adsorbed NH on alpha-quartz SiO2(0001), 9.7 geminal SiOH/nm², 0.70 intact molecules per nm²; r2SCAN+rVV10 (remark: at best metastable, as a reacted form is lower in r2SCAN+rVV10); slab deformation energy: 1.65 eV; molecular deformation energy on adsorption: 0.01 eV; adsorbate-slab interaction energy, excluding deformation energies: -2.01 eV; nonlocal correlation contribution to the adsorption energy (dispersion): -0.12 eV; change in zero-point energy upon adsorption: 0.23 eV; ω_max of the adsorbate (harmonic): 3439 cm-1